HNEtMe adsorbed on bare cubic TaN(100), distorted, coverage 0.65 per nm², intact by rev-vdW-DF2 (remark: the thin slab distorts; the surface is metastable, as it has a lower form) → shortest N-Ta bond length between adsorbate and surface 2.36 angstrom
HNMe2 adsorbed on bare Ta(110), coverage 0.81 per nm², intact by r2SCAN+rVV10 → shortest N-Ta bond length between adsorbate and surface 2.31 angstrom, largest Δd(C-N) on adsorption 0.028 angstrom, largest Δd(C-H) on adsorption -0.013 angstrom, largest Δd(N-H) on adsorption 0.010 angstrom